DFT results

* Sc6S5 (C2/m): DFT (r2SCAN) formation enthalpy -1.93 eV/atom
* trigonal ScCrBr6 (P-31c, No. 163): Boltzmann equation in r2SCAN+U+rVV10 proportion of κ_lat due to intermode phonon tunnelling at 300 K (Boltzmann transport, r²SCAN+U) 6.00 %, average phonon linewidth-to-frequency ratio at 300 K from r2SCAN+U+vdW 1.7 %
* orthorhombic MgGa2SiN4 (Pmn2_1, No. 31), temperature: 300: hybrid DFT (HSE06) κ_L along c at 300 K (HSE06, phonon BTE) 78.02 W/(m·K)
* cubic AcHg2In (Fm-3m, No. 225): r2SCAN+rVV10 volume per atom 27.1 Å^3/atom
* Fe13Co3 (P4/mmm), (201) surface: DFT (r2SCAN) surface energy per unit area 2.70 J m-2
* tetragonal Cu6ZnFe2Sn3S12 (116) surface (I-4, No. 82): DFT (r2SCAN) (remark: may be polar) surface energy per unit area 0.44 J m-2
* Nb3Si2 (P4/mbm): DFT (r2SCAN) plasma frequency anisotropy ω_p,mid/ω_p,max along the principal axes 1, solar-weighted absorptance of a planar surface 43 %, T_vis (daylight, 10 nm thick film) 24 %, localised surface plasmon Q factor (−ε_1/ε_2) for 555 nm light 0.00, reflectance (555 nm) 51 %, difference in %R between polarizations (λ = 555 nm) 1 points
* tetragonal Ga4GeSb2S (I-42m, No. 121): AMSET without the carriers' screening of phonons (r2SCAN's bands fitted to HSE06's, with spin-orbit coupling) μ_h (AMSET, 600 K) 90 cm2/V·s, AMSET power factor S²σ at optimal hole doping at 600 K 34.8 μW/(cm K²), AMSET thermopower at 600 K for 10¹⁹ cm⁻³ hole doping 363 uV/K, ZT_max (p-type, T = 600 K, κ_ph assumed) 1.00, hole drift mobility along the second-best axis at T = 600 K from AMSET 91 cm2/V·s, Fröhlich scattering rate for holes in the pristine material at 600 K 33.1 per ps
* orthorhombic La5Sn2Bi2 (Cmce, No. 64), wavelength: 633, thickness: 10: DFT (PBEsol) minimum plasma energy over polarizations 1.47 eV, plasma frequency anisotropy ω_p,mid/ω_p,max along the principal axes 0.90, reflectance (633 nm) 44 %, localised surface plasmon Q factor (−ε_1/ε_2) for 633 nm light 0.00, CIE 1976 lightness (L*) 73, CIE a* -2
* orthorhombic CsSbTeO6 (Imma, No. 74): r2SCANh (remark: without LO-TO splitting) highest optical phonon frequency at Γ 868 1/cm
* tetragonal TiCuSiAs (112) surface (P4/nmm, No. 129): DFT (r2SCAN) workfunction 4.61 eV
* CuMg3O4 (Pm-3m): hybrid DFT (HSE06) calculated energy band gap 0.87 eV
* monoclinic Mg2PtSi2 (C2/m, No. 12): DFT (r2SCAN) net magnetic moment μ 0.00 μB per atom
* rhombohedral Th2CN (R-3m, No. 166): DFT (r2SCAN) net magnetic moment μ 0.00 μB per atom
* tetragonal Sc4AsS4 (I4/m, No. 87): DFT (r2SCAN) formation enthalpy -2.01 eV/atom
* B-type dysprosia (20-1) surface: r2SCAN+rVV10 (remark: 4f levels left out) VBM depth below vacuum 6.49 eV